First-principles data

r2SCAN predicts that Li₂B₂S₅ in Cmcm, no. 63 (at 300 K) has a lattice thermal conductivity along the a axis within a single 100 nm grain of 1.9 W/m-K, a grain-interior phonon thermal conductivity parallel to b at 100 nm grain size of 1.4 W/m-K and a c-axis lattice thermal conductivity of a single 100 nm grain of 2.1 W/m-K.

r2SCAN gives antipolar orthorhombic ZrO₂ (at 300 K) a lattice thermal conductivity along the a axis within a single 100 nm grain of 7.3 W/m-K, a grain-interior phonon thermal conductivity parallel to b at 100 nm grain size of 7.0 W/m-K and a c-axis lattice thermal conductivity of a single 100 nm grain of 5.2 W/m-K.

r²SCAN+rVV10 predicts that Yb(OH)₂Cl in P2₁/m, no. 11 (at 300 K) has a lattice thermal conductivity along the a axis within a single 100 nm grain of 3.4 W/m-K, a grain-interior phonon thermal conductivity parallel to b at 100 nm grain size of 5.8 W/m-K and a c-axis lattice thermal conductivity of a single 100 nm grain of 1.9 W/m-K.

r2SCAN predicts that MgTi₂O₅ in Cmcm, no. 63 (at 600 K) has a lattice thermal conductivity along the a axis within a single 100 nm grain of 2.9 W/m-K, a grain-interior phonon thermal conductivity parallel to b at 100 nm grain size of 1.9 W/m-K and a c-axis lattice thermal conductivity of a single 100 nm grain of 2.3 W/m-K.

r²SCAN+rVV10 predicts that Ruddlesden-Popper Ba₃Zr₂S₇ in P4₂/mnm, no. 136 (at 300 K) has a lattice thermal conductivity along the a axis within a single 100 nm grain of 1.2 W/m-K, a grain-interior phonon thermal conductivity parallel to b at 100 nm grain size of 1.2 W/m-K and a c-axis lattice thermal conductivity of a single 100 nm grain of 0.58 W/m-K.

r²SCAN+U gives MnSc₂SnO₆ in R3, no. 146 (at 600 K) a lattice thermal conductivity along the a axis within a single 100 nm grain of 3.2 W/m-K, a grain-interior phonon thermal conductivity parallel to b at 100 nm grain size of 3.2 W/m-K and a c-axis lattice thermal conductivity of a single 100 nm grain of 3.1 W/m-K.

r2SCAN predicts that AgScHfS₄ in Imma, no. 74 (at 600 K) has a lattice thermal conductivity along the a axis within a single 100 nm grain of 1.1 W/m-K, a grain-interior phonon thermal conductivity parallel to b at 100 nm grain size of 1.1 W/m-K and a c-axis lattice thermal conductivity of a single 100 nm grain of 0.91 W/m-K.

r2SCAN gives Y6PtO12 in R-3 (at 600 K) a lattice thermal conductivity along the a axis within a single 100 nm grain of 1.9 W/m-K, a grain-interior phonon thermal conductivity parallel to b at 100 nm grain size of 1.9 W/m-K and a c-axis lattice thermal conductivity of a single 100 nm grain of 2.1 W/m-K.